First-principles data

Task: estimate the one-shot HSE06 on r²SCAN+rVV10 orbitals and geometries result for a free-standing (110) film of 6 cation layers cut from tetragonal (P42/nmc) Hf0.5Zr0.5O2 (indexed on a 3.6 × 3.6 × 5.2 Å cell, Hf and Zr in alternate planes, with 1 NH3 taken up on each face per 26 Å² cell) (remark: not checked against measurements).
Answer: parent-crystal ΔE vs. bulk monoclinic (P21/c) 125.9 meV per cation

Q: What does scalar-relativistic r²SCAN give for the fluorine–arsenic neutral-atom pair in isolation (lowest state identified, spin-unrestricted SCF)?
A: The spin-squared expectation value ⟨S²⟩ at 0.15 Å is 0.00, the spin-squared expectation value ⟨S²⟩ at 0.2 Å is 0.00, the spin-squared expectation value ⟨S²⟩ at 0.25 Å is 2.01, the spin-squared expectation value ⟨S²⟩ at 0.3 Å is 2.01, the spin-squared expectation value ⟨S²⟩ at 0.35 Å is 2.00 and the spin-squared expectation value ⟨S²⟩ at 0.4 Å is 2.00.

Q: What does LDA give for zincblende GaN with 18.8% Hf and 6.25% charge-compensating vacancies on the cation sublattice (fully relaxed, single Ga36Hf9N48 SQS) (remark: not checked against measurements)?
A: The a-axis lattice constant is 4.528 Å.

Task: estimate the optB86b-vdW on r²SCAN geometries result for vacancy-mediated Al diffusion in moly disilicide (MoSi2) in I4/mmm, No. 139 (replacing silicon, with a silicon-site vacancy as its partner) (remark: not checked against measurements; may not be converged with the cell's size).
Answer: impurity–vacancy binding energy (positive if attractive) -0.15 eV

Q: What does transition-state theory on HSE06-D3(BJ)//r²SCAN+rVV10 give for the reaction N-H* + Mo(NtBu)2(NMe2)2 → N-Mo(NtBu)2(NMe2)* + HNMe2 (Mo(NtBu)2(NMe2)2 = bis(tert-butylimido)bis(dimethylamido)molybdenum) on AlN(0001) with a mixed 3:1 NH2:NH3 termination, one group on every top Al atom (lateral cell area 1.00 nm², under 10 Pa of gas) (remark: r2SCAN+rVV10 missed its lab check on sticking probabilities; a lower path may exist; crowded by its periodic images; the polar slab has an unscreened field)?
A: The Arrhenius Ea of the reaction from the adsorbed state at 250 °C is 1.25 eV and the log10 k_fwd (k_fwd in s⁻¹, adsorbed reactant) at 250 °C is -3.1.

Q: What does LC-ωPBE-D3(BJ)/SMD//B3LYP-D4 give for the aqueous cleavage of the Si-H bond of Si(SiH3)3-H (a cluster model of silicon) by NH3 (3 further explicit waters, etchant at 1 mol/L, direct path with no adduct) (remark: this method missed its lab check; the change with temperature is unreliable)?
A: The common logarithm of the transition-state theory (TST) rate per bond per second in 1 molar etchant at 80 °C is -12.3.

Q: What does r²SCAN give for Cl at the coherent interface of Ir(111) with Ru(0001) (one solute atom per 0.77 nm², matched at 1:1 surface cells, rotated by 0°, Ru strained by 0.5% and 0.5%) (remark: this method missed its lab check; an idealized interface, with no sites tried inside the Ru; the conductor would break within itself first)?
A: The ΔW_sep per solute atom (Rice-Wang), solute on the Ir fracture surface, negative for embrittlement is -5.57 eV and the change in work of separation per unit area (solute on the Ir fracture surface) is -1.16 J/m^2.

Q: What does RPBE//rev-vdW-DF2 give for surface-bound P atom on Si-terminated CoSi2(111) (remark: the same calculation in rev-vdW-DF2 missed its lab check)?
A: The energy of formation from PH3(g) and H2(g) is -0.34 eV.

Q: What does RPBE//rev-vdW-DF2 give for the reaction Mo((CH3)3CN)2(N(CH3)2)2(NH3)* → Mo((CH3)3CN)2(N(CH3)2)2* + NH3* on Mo/N-terminated β-Mo2N(001) (remark: the program warned about an electronic state)?
A: The forward activation barrier from the adsorbed reactant is 0.13 eV.

Task: estimate the rev-vdW-DF2 result for Al(C2H5) adsorbed on the Al/Rh termination of RhAl(110) (remark: this method missed its lab check).
Answer: formation energy with Al(s), CH4(g) and H2(g) as reference states -0.21 eV

Q: What does PBE0-D3(BJ)//ωB97X-D3(BJ) give for the gas-phase dissociative electron attachment e⁻ + MoOCl(OtBu) → MoO(OtBu)⁻ + Cl (remark: not checked against measurements)?
A: The 0 K thermochemical limit for the reaction is 3.54 eV.

Task: estimate the rev-vdW-DF2 result for substitutional Sn on the S site in a freestanding pentagonal PdS2 monolayer (remark: depends on the cell's size; not checked against measurements).
Answer: formation energy when neutral (from α-Sn and α-S) 1.03 eV